Q: What does r²SCAN give for tetragonal TaCoIr₂ (P4/mmm, No. 123)?
A: The electron occupation of the 5d subshell per tantalum atom is 3.9, the EF-referenced center of mass of the occupied Ta 5d partial DOS is -3.81 eV, the electron occupation of the 3d subshell per cobalt atom is 7.7, the EF-referenced center of mass of the occupied Co 3d partial DOS is -2.26 eV, the electron occupation of the 5d subshell per iridium atom is 7.9 and the EF-referenced center of mass of the occupied Ir 5d partial DOS is -3.60 eV.

Task: estimate the r²SCAN result for monoclinic EuMoO₄F (P2₁/c, No. 14).
Answer: electron occupation of the 5d subshell per europium atom 1.0, occupied Eu 5d band centre relative to the VBM -3.08 eV, electron occupation of the 4f subshell per europium atom 6.1, occupied Eu 4f band centre relative to the VBM -0.73 eV, electron occupation of the 4d subshell per molybdenum atom 3.4 and occupied Mo 4d band centre relative to the VBM -3.77 eV